DFT results

r2SCAN meta-GGA predicts that CaZn7O8 (P3m1) (at 300 K) has a lattice thermal conductivity (a) of 12 W/(m K), a lattice thermal conductivity (b) of 12 W/(m K) and a lattice thermal conductivity (c) of 13 W/(m K).
r2SCAN+rVV10 gives Cd₂As₃I (C2/c) (at 300 K) a lattice thermal conductivity of 1.6 W/(m K), an isotopically pure lattice thermal conductivity of 1.6 W/(m K), a lattice thermal conductivity in 100 nm grains of 1.0 W/(m K), a lattice thermal diffusivity of 1.1 mm²/s, an isochoric heat capacity of 1.49 MJ/(m³ K) and a heat capacity weighted anharmonic linewidth percent of frequency of 2.2.